Q: What does PBEsol give for Ti₄GeN₃ [P6₃/mmc]?
A: The DOS near E_F (about ±0.4 eV) is 0.452 states/eV per atom.

Q: What does SCAN+rVV10 give for Zr5S4 [I4/m] (remark: doubtful: it includes the strain energy of another functional's geometry)?
A: The ΔH_f is -1.50 eV/atom.

Q: What does MS0 give for Ca₃Mg₄La [P4/mmm]?
A: The calculated VBM–CBM gap is 0.00 eV.

Task: estimate the rVV10 result for a nanosheet of WMoS₃Se [P2/m] (1L).
Answer: CBM effective mass 0.45 m_e

Task: estimate the HSE06 result for Y_Eu in EuBi₂O₄Br [P4/mmm] (substituted fraction x = 1/4) (remark: doubtful: it includes the strain energy of another functional's geometry).
Answer: substitution energy -1.75 eV

Task: estimate the r²SCAN result for Zr₃C₂Si [P6₃/mmc].
Answer: DOS near E_F (about ±0.4 eV) 0.279 states/eV per atom

Task: estimate the HSE12s result for Ag₄In₄Se₅S₃ [P1].
Answer: calculated VBM–CBM gap 1.45 eV

Q: What does PBEsol give for Ge_Sb in half-Heusler ZrRuSb (substituted fraction x = 1/8)?
A: The DOS near E_F (about ±0.4 eV) is 1.119 states/eV per atom.

Q: What does SevenNet-l3i5 (machine-learned potential) give for Na₂Ta₂Se₃Te [Cm]?
A: The volume per atom is 22.0 A^3/atom.

Q: What does LDA give for Te_Sb in CsSnSb [P3m1] (substituted fraction x = 1/9) (remark: doubtful)?
A: The total magnetization of the cell is 0.213 Bohr magnetons and the maximum local spin moment is 0.037 Bohr magnetons.

Task: estimate the r2SCAN+rVV10 result for Sc₃RhCu₂Al₃ [P6̄2m].
Answer: calculated VBM–CBM gap 0.00 eV

Task: estimate the PET-OMat-S (machine-learned potential) result for Co₃Se₄ [C2/m].
Answer: bulk elastic modulus 90 GPa

Task: estimate the PBEsol result for MgLaAu₄Zn₂ [R3̄m] (remark: without LO-TO splitting).
Answer: maximum zone-center phonon frequency (no LO-TO splitting) 291 cm⁻¹

Task: estimate the PBEsol result for the CoCuSn₂ (101̄0) surface [P3̄m1] (13.8 Å slab).
Answer: calculated VBM–CBM gap 0.00 eV

Task: estimate the r2SCAN+D4 result for Al₅P₄As [Cm].
Answer: hole effective mass (harmonic mean over directions) 0.384 m_e

Task: estimate the PBEsol result for the (100) surface of PdGaAl [I4mm] (8.3 Å film).
Answer: DOS near E_F (about ±0.2 eV) 0.307 states/eV per atom